Crystal & Space group & Case & Theory & Chemical ordering energy predicted by a machine learning interatomic potential [meV per atom] \\
\hline
orthorhombic MnZn$_{2}$As$_{2}$ & No. 59 & pair: Mn Zn & a learned potential, in random cells that it relaxed and DFT didn't & -6 \\